Computed values

1. Cu3MnSe2S2 in Cmm2: a test of r²SCAN's magnetic order (no splitting calculated) average altermagnetic spin splitting (HSE06) 0.000 eV